## CsNbWO6 in #74, (100) in-plane biaxial strain of +1.5%
GGA-PBEsol results
volume: 16.0 Å3/atom